Computed values

GaAs(100)-(2×2), ending in As-S pairs, surface As atom (bonded to S and 2 Ga; level with the surface's top heavy atom; one of 4 alike) | r2SCAN ΔSCF on r2SCAN+rVV10 geometries (remark: its lab check passed, but had no case like this; its calibration, in a metal, may not carry over) | arsenic 3d5/2 ionisation energy referred to the vacuum level and calibrated against one measured line 46.45 eV